Computed values

bare wurtzite ZnO(10-10), C atom (in C2H6N; bonded to 3 H and N; one of 4 alike) of the adsorbed product of the step Hf(NMe2)3* → Hf(NMe2)2* + NMe2* (earlier: Hf(NMe2)4 dissociates at its bond to NMe2), coverage 0.75 per nm² by r²SCAN+rVV10 (remark: the product may have lower forms) -> d$_{min}$(C–H) 1.09 Å, distance from C to its farthest bonded H neighbor 1.11 Å, C–N bond length 1.46 Å, height above the topmost non-hydrogen atom of the adsorbate-free surface 2.1 Å
the gas-phase dissociation WHF4 → WHF3 + F by ωB97M-V//ωB97X-D3(BJ) (remark: not checked against measurements) -> D_0 4.88 eV
amorphous InZnO_x (In/Zn = 2/1), O atom (bonded to 3 In and 1 Zn; 2.62 Å from the defect) at interstitial H (charge -1; as H on metal; nearest metals Zn at 1.7 Å, In at 2.0 Å, Zn at 2.7 Å, In at 2.8 Å and In at 3.2 Å) by LAK on r²SCAN geometries (remark: such values missed their lab check; a learned potential made the glass; usually not the lowest form at this charge) -> ¹⁷O quadrupolar coupling constant C_Q 0.63 MHz
titanium silicide (TiSi$_2$) [Fddd, No. 70], tantalum interstitial defect (Ta$_{i}$) by optB86b-vdW on r²SCAN geometries (remark: not checked against measurements; a lower, disordered structure isn't counted; it pushes an atom of Ti off its site) -> Ta defect formation energy (reference: elemental bulk Ta) 2.81 eV
HfO$_2$ with the antipolar Pbca structure, in-plane lattice fixed to the polar phase's (111) plane at -2% biaxial strain, most stable orientation of this phase by r²SCAN+rVV10 -> Bader charge of Hf (average) 2.73 e, Bader charge of O (average) -1.36 e
a free-standing (111) film of 5 cation layers cut from cubic P-43m ZrO2, with 2 × (O replaced by 2 F) on each face per 45 Å² cell by one-shot HSE06 on r²SCAN+rVV10 orbitals and geometries (remark: not checked against measurements; the film left that phase as it relaxed, and what it became depends on the search; the k-mesh can miss a band edge) -> mean IE of the two faces 9.93 eV, EA (average of both surfaces) 3.93 eV, theoretical bandgap energy (counting any surface states) 6.00 eV
SiO$_2$ (amorphous), reaction Si-O + HCl → Si-Cl + H-O of one molecule with one Si-O bond, single reaction site picked for a low TS: breaking bond 1.63 Å, first shell of attacked Si 4 O, first shell of leaving O 2 Si, angle at leaving atom 122° by PBE0-D3(BJ) on r²SCAN+rVV10 geometries (remark: a learned potential made the glass) -> theoretical band gap at Γ of the host cell before the molecule is added 8.25 eV, theoretical supercell band gap at Γ with the unreacted molecule nearby 7.98 eV, theoretical Γ-point electronic gap of the cell in the reaction's final state 8.07 eV
reaction Ir(EtCp)(cod)* → Ir(cod)* + (EtCp)* on Ir(111) precovered with 5.6 NH per nm², 1.61 nm² cell, cod: 1,5-cyclooctadiene by harmonic transition-state theory on RPBE//rev-vdW-DF2 (remark: the layer has a lower arrangement that the search missed; the layer rearranges into a higher form than its reference, and a lower one may exist; the search may have missed a lower arrangement of the layer; the path may rise further; only an estimate, as no saddle converged; may be too fast, as any rise to the separated fragments isn't counted; the reactant is unbound in this method, so this means little) -> log₁₀ of the forward rate constant k$_f$ (s⁻¹) at 200 °C -16.8, log₁₀ of the forward rate constant k$_f$ (s⁻¹) at 300 °C -11.7, log₁₀ of the forward rate constant k$_f$ (s⁻¹) at 400 °C -8.1